formula & symmetry & case & functional & total energy with respect to the Cmc21 configuration with 33% unlike-atom pairs [meV/atom] \\
\hline
Ga$_{2}$AlAs$_{3}$ & Cmc2$_{1}$, No. 36 & ordering with Cmc21 symmetry, 56% of pairs unlike & r2SCAN & 1.299 \\